Simulation summary

Calculations on interstitial C in the subsurface of Al-terminated Al₃Ta(110) (1.4 C atoms/nm², most stable site up to 2.15 Å deep) with rev-vdW-DF2 (remark: this method missed its lab check on pure metals) yield an absorption energy (C taken from gaseous CH4 minus 2 H2, negative if exothermic) of 1.91 eV and an energy relative to C on the surface of -0.74 eV.
With r²SCAN+rVV10 on rescaled rev-vdW-DF2 geometries, we obtain for hydrogen interstitial in the subsurface region of W(110) (1.8 H atoms/nm², most stable site 2.15 to 4.3 Å deep) an absorption energy (H taken from gaseous ½ H2, negative if exothermic) of 0.92 eV.